DFT results

Interstitial sodium (Na(i)) in rutile tin dioxide was studied in DD-RSH-CAM, where its distance from the Na atom to its nearest neighbour, O (charge +1) equals 1.99 Å.